Calculated properties

## GdNiSi2 (space group #63)
r²SCAN results
number of electrons in occupied 5d states per Gd atom: 2.4
normalized first moment of the occupied Gd 5d projected density of states about EF: -2.96 eV
number of electrons in occupied 4f states per Gd atom: 7.1
normalized first moment of the occupied Gd 4f projected density of states about EF: -5.03 eV
number of electrons in occupied 3d states per Ni atom: 8.9
normalized first moment of the occupied Ni 3d projected density of states about EF: -2.64 eV

## TbRhGe (space group #62)
r²SCAN results
compression modulus: 127 GPa

## NiCu5Au4 (space group #123)
r²SCAN results
principal component of the electric field gradient at the nickel site: 0.02 ×10²¹ V/m²

## Cu2AuSbSe4 (space group I-42m)
r²SCAN results
cell volume per atom: 24.0 Å³/atom